Simulation summary

compound, space group, case, theory, remark, formation energy [eV]
orthorhombic HfSnO4, Cmmm, "neutral vacant Hf site, 24-atom cell, from the pure elements", DFT-LDA, doubtful: it includes the strain energy of another functional's geometry, 18.28
rhombohedral C4Si, R-3m, "neutral C on the Si site, 70-atom cell, C-rich", r²SCAN+rVV10, -, 1.80